Within PET-OMAD-S (machine-learned potential), Cs2 K1 Rb1 Te6 [Cm] is found to have a shear modulus (VRH average) of 8.17 GPa, an E_Hill of 20.97 GPa, a Poisson's ratio (Voigt–Reuss–Hill average) of 0.284, a polycrystalline longitudinal sound velocity of 2.384 km s⁻¹, an aggregate shear-wave velocity VS of 1.310 km s⁻¹ and a θD from the mean sound velocity of 126.8 K.

cubic perovskite BaSiO3 was studied in SevenNet-l3i5+D3(BJ) (machine-learned potential), where its shear modulus (VRH average) equals 107.9 GPa, its E_Hill equals 275.0 GPa, its elastic stiffness c11 equals 257.3 GPa, its elastic stiffness c12 equals 176.4 GPa, its elastic stiffness c44 equals 202.9 GPa and its Poisson's ratio (Voigt–Reuss–Hill average) equals 0.275.

antifluorite Li2Te [Fm-3m] was studied in DFT-r2SCAN, where its shear modulus (VRH average) equals 19.59 GPa, its E_Hill equals 47.21 GPa, its elastic stiffness c11 equals 48.54 GPa, its elastic stiffness c12 equals 15.70 GPa and its elastic stiffness c44 equals 22.05 GPa.

Within SevenNet-l3i5 (machine-learned potential), Al4 Fe5 Mn1 [P4/mmm] is found to have a shear modulus (VRH average) of 82.18 GPa, an E_Hill of 213.5 GPa, an elastic stiffness c11 of 236.9 GPa, an elastic stiffness c12 of 141.2 GPa, an elastic stiffness c13 of 149.1 GPa and an elastic stiffness c33 of 238.4 GPa.

Within PET-MAD-S 1.6 (machine-learned potential), Mo3 Ta4 [I4/mmm] is found to have a shear modulus (VRH average) of 78.36 GPa, an E_Hill of 204.9 GPa, an elastic stiffness c11 of 300.7 GPa, an elastic stiffness c12 of 115.2 GPa, an elastic stiffness c13 of 117.2 GPa and an elastic stiffness c33 of 293.1 GPa.

Within MACE-MPA-0 (machine-learned potential), Al5 As3 P2 [Imm2] is found to have a shear modulus (VRH average) of 38.64 GPa, an E_Hill of 101.2 GPa, a Poisson's ratio (Voigt–Reuss–Hill average) of 0.309, a Vickers hardness (empirical model) of 5.835 GPa, a polycrystalline longitudinal sound velocity of 6.668 km s⁻¹ and an aggregate shear-wave velocity VS of 3.503 km s⁻¹.

Within MACE-MPA-0 (machine-learned potential), Mg6S3Se2Te [R3m] is found to have a shear modulus (VRH average) of 16.61 GPa, an E_Hill of 44.73 GPa, an elastic stiffness c11 of 72.26 GPa, an elastic stiffness c12 of 38.19 GPa, an elastic stiffness c13 of 33.43 GPa and an elastic stiffness c33 of 82.99 GPa.

Within PBEsol+U+D3(BJ), double perovskite Cs2NaTbCl6 is found to have a shear modulus (VRH average) of 13.49 GPa, an E_Hill of 34.22 GPa, an elastic stiffness c11 of 53.48 GPa, an elastic stiffness c12 of 10.23 GPa, an elastic stiffness c44 of 9.74 GPa and a maximum local spin moment of 5.950 μB.

Au1 Cd2 Zn3 [R-3m] was studied in PET-OMat-S (machine-learned potential), where its shear modulus (VRH average) equals 19.30 GPa, its E_Hill equals 53.24 GPa, its elastic stiffness c11 equals 81.91 GPa, its elastic stiffness c12 equals 56.07 GPa, its elastic stiffness c13 equals 71.13 GPa and its elastic stiffness c33 equals 137.4 GPa.

Within SevenNet-l3i5+D3(BJ) (machine-learned potential), Al2 Lu1 O6 Sc1 [P-3m1] is found to have a shear modulus (VRH average) of 94.07 GPa, an E_Hill of 243.0 GPa, an elastic stiffness c11 of 292.9 GPa, an elastic stiffness c12 of 142.2 GPa, an elastic stiffness c13 of 148.0 GPa and an elastic stiffness c33 of 288.8 GPa.

Within PET-OMAD-S (machine-learned potential), Cd2 Hg3 Sn1 Te6 [Cm] is found to have a shear modulus (VRH average) of 17.85 GPa, an E_Hill of 47.74 GPa, a Poisson's ratio (Voigt–Reuss–Hill average) of 0.337, a polycrystalline longitudinal sound velocity of 2.908 km s⁻¹, an aggregate shear-wave velocity VS of 1.442 km s⁻¹ and a θD from the mean sound velocity of 159.5 K.

Within DFT-PBEsol, Ba1 Ge2 O6 Pb1 [Fm-3m] is found to have a shear modulus (VRH average) of 114.0 GPa, an E_Hill of 279.1 GPa, an elastic stiffness c11 of 272.1 GPa, an elastic stiffness c12 of 117.4 GPa, an elastic stiffness c44 of 147.7 GPa and a Poisson's ratio (Voigt–Reuss–Hill average) of 0.225.

Al4 Rh2 Ru1 [R3m] was studied in MACE-MPA-0 (machine-learned potential), where its shear modulus (VRH average) equals 61.88 GPa, its E_Hill equals 160.7 GPa, its elastic stiffness c11 equals 210.1 GPa, its elastic stiffness c12 equals 87.14 GPa, its elastic stiffness c13 equals 74.90 GPa and its elastic stiffness c33 equals 319.0 GPa.

C4 Hf2 Mo1 Si1 [P3m1] (P3m1 ordering, 30% unlike pairs) was studied in PET-MAD-S 1.6 (machine-learned potential), where its shear modulus (VRH average) equals 70.77 GPa, its E_Hill equals 186.4 GPa, its elastic stiffness c11 equals 266.9 GPa, its elastic stiffness c12 equals 108.8 GPa, its elastic stiffness c13 equals 117.8 GPa and its elastic stiffness c33 equals 313.0 GPa.

In2Al2NP3 [P3m1] was studied in GFN1-xTB (tight binding) (remark: doubtful: the cell is unstable against strain in DFT), where its shear modulus (VRH average) equals 18.56 GPa, its E_Hill equals 51.11 GPa, its elastic stiffness c11 equals 99.20 GPa, its elastic stiffness c12 equals 58.44 GPa, its elastic stiffness c13 equals 45.02 GPa and its elastic stiffness c33 equals 127.1 GPa.

Within MACE-MPA-0 (machine-learned potential), Cd1 Mg1 S2 [P4/mmm] is found to have a shear modulus (VRH average) of 37.34 GPa, an E_Hill of 96.34 GPa, an elastic stiffness c11 of 129.5 GPa, an elastic stiffness c12 of 50.46 GPa, an elastic stiffness c13 of 51.25 GPa and an elastic stiffness c33 of 122.7 GPa.

C2 N1 Ti3 [Immm] was studied in GFN1-xTB (tight binding), where its shear modulus (VRH average) equals 132.5 GPa, its E_Hill equals 339.8 GPa, its Poisson's ratio (Voigt–Reuss–Hill average) equals 0.282, its polycrystalline longitudinal sound velocity equals 9.140 km s⁻¹, its aggregate shear-wave velocity VS equals 5.035 km s⁻¹ and its θD from the mean sound velocity equals 785.6 K.

Within MACE-MPA-0 (machine-learned potential), V2Mn3CoGe2 [R3m] is found to have a shear modulus (VRH average) of 81.19 GPa, an E_Hill of 213.4 GPa, an elastic stiffness c11 of 312.6 GPa, an elastic stiffness c12 of 141.7 GPa, an elastic stiffness c13 of 123.9 GPa and an elastic stiffness c33 of 321.7 GPa.

Within PET-OMat-S (machine-learned potential), C4 Cr2 Mo1 Ta1 [Cm] is found to have a shear modulus (VRH average) of 209.0 GPa, an E_Hill of 514.2 GPa, a maximum zone-centre vibrational frequency of the computational cell of 776.4 cm^-1, an E − E(Pmm2 order, 44% unlike pairs) of -7.364 meV per atom, a Poisson's ratio (Voigt–Reuss–Hill average) of 0.230 and a polycrystalline longitudinal sound velocity of 8.039 km s⁻¹.

Within SevenNet-0 (machine-learned potential), C1 Hf2 Mg1 [R3m] is found to have a shear modulus (VRH average) of 33.38 GPa, an E_Hill of 89.18 GPa, an elastic stiffness c11 of 170.0 GPa, an elastic stiffness c12 of 66.48 GPa, an elastic stiffness c13 of 55.31 GPa and an elastic stiffness c33 of 130.4 GPa.

CoLa2MnO6 [R-3] was studied in MACE-MPA-0 (machine-learned potential), where its shear modulus (VRH average) equals 45.57 GPa, its E_Hill equals 125.1 GPa, its elastic stiffness c11 equals 245.2 GPa, its elastic stiffness c12 equals 150.4 GPa, its elastic stiffness c13 equals 107.1 GPa and its elastic stiffness c33 equals 251.4 GPa.

Within MACE-MPA-0 (machine-learned potential), Co7 Rh1 [Imm2] is found to have a shear modulus (VRH average) of 95.35 GPa, an E_Hill of 247.4 GPa, a Poisson's ratio (Voigt–Reuss–Hill average) of 0.297, a polycrystalline longitudinal sound velocity of 5.946 km s⁻¹, an aggregate shear-wave velocity VS of 3.193 km s⁻¹ and a θD from the mean sound velocity of 471.1 K.

Within SevenNet-l3i5 (machine-learned potential), Be4 Na1 P3 [R-3m] is found to have a shear modulus (VRH average) of 42.64 GPa, an E_Hill of 109.9 GPa, an elastic stiffness c11 of 177.4 GPa, an elastic stiffness c12 of 68.85 GPa, an elastic stiffness c13 of 40.02 GPa and an elastic stiffness c33 of 140.1 GPa.

Within DFT-PBEsol, Ca1 Co1 H6 Na1 [F-43m] is found to have a shear modulus (VRH average) of 33.22 GPa, an E_Hill of 80.68 GPa, an elastic stiffness c11 of 91.37 GPa, an elastic stiffness c12 of 24.97 GPa and an elastic stiffness c44 of 33.23 GPa.

CaS2 [Pna21] was studied in r2SCAN+D3(BJ), where its shear modulus (VRH average) equals 22.81 GPa, its E_Hill equals 59.82 GPa, its Poisson's ratio (Voigt–Reuss–Hill average) equals 0.311, its polycrystalline longitudinal sound velocity equals 5.670 km s⁻¹ and its aggregate shear-wave velocity VS equals 2.967 km s⁻¹.

Within PET-OMat-S (machine-learned potential), O6 Ta1 Ti1 V1 [P42nm] is found to have a shear modulus (VRH average) of 76.54 GPa, an E_Hill of 204.7 GPa, an elastic stiffness c11 of 266.1 GPa, an elastic stiffness c12 of 184.2 GPa, an elastic stiffness c13 of 148.4 GPa and an elastic stiffness c33 of 406.9 GPa.

Al1 Fe1 Ta3 V7 [P3m1] was studied in SevenNet-0 (machine-learned potential), where its shear modulus (VRH average) equals 41.99 GPa, its E_Hill equals 118.2 GPa, its elastic stiffness c11 equals 266.2 GPa, its elastic stiffness c12 equals 186.1 GPa, its elastic stiffness c13 equals 179.9 GPa and its elastic stiffness c33 equals 281.1 GPa.

Mn1 Pd3 Pt4 [I4/mmm] was studied in MACE-MPA-0 (machine-learned potential), where its shear modulus (VRH average) equals 68.83 GPa, its E_Hill equals 185.4 GPa, its elastic stiffness c11 equals 258.2 GPa, its elastic stiffness c12 equals 185.7 GPa, its elastic stiffness c13 equals 166.5 GPa and its elastic stiffness c33 equals 264.6 GPa.

As2 Ca3 Cu3 Sb1 [P-62m] was studied in DFT-r2SCAN, where its shear modulus (VRH average) equals 44.58 GPa, its E_Hill equals 110.2 GPa, its elastic stiffness c11 equals 111.4 GPa, its elastic stiffness c12 equals 36.96 GPa, its elastic stiffness c13 equals 47.26 GPa and its elastic stiffness c33 equals 147.9 GPa.

Within DFT-PBEsol, C1 Cd1 Cs1 F1 O3 [P-6m2] is found to have a shear modulus (VRH average) of 19.06 GPa, an E_Hill of 51.71 GPa, an elastic stiffness c11 of 90.81 GPa, an elastic stiffness c12 of 47.62 GPa and an elastic stiffness c13 of 44.98 GPa.

Within SevenNet-l3i5 (machine-learned potential), Fe1 S4 V2 [C2/m] is found to have a shear modulus (VRH average) of 45.24 GPa, an E_Hill of 104.8 GPa, a Poisson's ratio (Voigt–Reuss–Hill average) of 0.158, a polycrystalline longitudinal sound velocity of 4.876 km s⁻¹, an aggregate shear-wave velocity VS of 3.106 km s⁻¹ and a θD from the mean sound velocity of 417.2 K.

RbK5As2 [P3m1] was studied in MACE-MPA-0 (machine-learned potential), where its shear modulus (VRH average) equals 8.10 GPa, its E_Hill equals 20.58 GPa, its elastic stiffness c11 equals 30.43 GPa, its elastic stiffness c12 equals 14.58 GPa, its elastic stiffness c13 equals 5.47 GPa and its elastic stiffness c33 equals 25.34 GPa.